Computed values

compound & symmetry & case & method & remark & calculated band-gap energy [eV] & observed \\
\hline
Pb3HfSn2O9 & Cmmm & - & PBEsol & - & 2.59 & - \\
Sr2SeCl2 & Ibam & - & HSE06@PBE & - & 3.73 & - \\
monoclinic MgZnBi4O12 & Pm, monoclinic & -0.8% biaxial strain in the (001) plane & HSE03 & - & 0.77 & - \\
orthorhombic Pb2HfTiO6 & Pmm2, orthorhombic & - & mBJ & - & 3.07 & - \\
RuMo5N6 & P-3m1 & - & r2SCAN & - & 0.00 & - \\
antifluorite Mg2Ge & Fm-3m, cubic & - & HSE06 & - & 0.53 & band gap 0.55 eV (cubic) \\
trigonal W2S3Se & P3m1, trigonal & at 4.5 GPa & PBEsol0 & - & 1.67 & - \\
trigonal HfZrSiO6 & P3m1, trigonal & on the lattice of HfZrTiO6 & r2SCAN & - & 2.93 & - \\
hexagonal ZrSiC2 & P6_3mc, hexagonal & - & PBE & - & 0.86 & - \\
AlNO4 & P3121 & - & HSE06@PBE & - & 7.47 & - \\
trigonal Sn3S5Se & P3m1, trigonal & - & HSE06@PBE & - & 1.46 & - \\
YLuO3 & P3m1 & - & PBE & doubtful & 4.26 & - \\
SnO2 & - & ultrathin sheet & rVV10 & - & 2.68 & - \\
cubic Rb3PBr6 & Fm-3m, cubic & at 1 GPa & HSE06 & - & 3.22 & - \\
trigonal In5GaN4As2 & P31m, trigonal & - & PBE0 & - & 0.57 & - \\
monoclinic Ru2Pt & C2/m, monoclinic & +6.75% shear strain between [001] and [010] & PBEsol & - & 0.00 & - \\
Ge2As2Te5 & P-3m1 & +2.4% biaxial strain in the (0001) plane & HSE03 & doubtful: the step to a band edge, which was taken from another method's bands, may not hold here & 0.34 & - \\
trigonal ZnGeNAs & P3m1, trigonal & at 2.5 GPa & SCAN & - & 0.00 & - \\
trigonal Ge2VBiS5 & P3m1, trigonal & at 6 GPa & rVV10 & - & 0.00 & - \\
monoclinic InBAlN3 & P2_1, monoclinic & - & RPBE & - & 2.40 & - \\
monoclinic Pd2TeSe3 & Pc, monoclinic & - & r²SCAN+rVV10 & - & 0.00 & - \\
rutile ZnF2 & P42/mnm & - & GW (G0W0 from PBE) & - & 6.89 & band gap 7.0 eV \\
cubic ZrO2 & Fm-3m & - & GW (G0W0 from PBE) & - & 4.78 & band gap 5.8 eV (cubic fluorite, indirect) \\
tetragonal Mg2CdFeO4 & P4/mmm, tetragonal & at 10 GPa & PBE & - & 0.00 & - \\
tetragonal ScYAl2As4 & I4/mmm, tetragonal & - & r2SCAN & - & 0.00 & - \\
orthorhombic Sr2ZrTiO6 & Pmm2, orthorhombic & - & AM05 & - & 2.53 & - \\
orthorhombic HfZr2TiN4 & Cmmm, orthorhombic & - & PBE & - & 0.00 & - \\
hexagonal ScVTe4 & P-6m2, hexagonal & - & vdW-DF-cx & - & 0.00 & - \\
monoclinic MoVSn2Se8 & P2/m, monoclinic & at 2 GPa & r²SCAN+rVV10 & - & 0.00 & - \\
tetragonal AlCu & P4/mmm, tetragonal & -1% biaxial strain in the (110) plane & r2SCAN & - & 0.00 & unstrained AlCu (body-centered orthorhombic): band gap 0 eV (metallic, no gap) \\
rhombohedral HfTiC & R3m, rhombohedral & - & PBEsol & - & 0.00 & - \\
NiO & - & ultrathin sheet, +2% biaxial strain in its plane & HSE06 & doubtful: the run may have ended in a false, metastable or unconverged electronic or spin state & 0.00 & - \\